Calculated properties

Crystal; Space group; Method; Remark; Result
C18H12AgS12; P-1; r2SCAN+D3(BJ); -; density of states within about 0.4 eV of the Fermi energy 0.132 states/eV per atom
Li2ZnGeS4; Aem2; BEEF-vdW; doubtful: it includes the strain energy of another functional's geometry; formation energy -1.0 eV per atom